Simulation summary

compound; case; theory; remark; IR band intensity per simulation cell (electric field along the surface normal) [km/mol]
SiO₂(101) (α-cristobalite, 4.9 single silanols/nm²); "band of the antisymmetric Si-C stretch of CH3 bonded to Si (mixed with the motion of the slab's own bonds; rock of CH3 bonded to Si; 2 modes per cell) at the reacting site before the step O-SiMe3* + SiCl4 → O-SiCl3* + SiMe3Cl (earlier: SiMe3(NMe2) binds at O-H and loses NMe2 as HNMe2), 1.6 nm² cell"; PBEsol; "not checked against measurements; less sure, as it couples to atoms that were held"; 0.1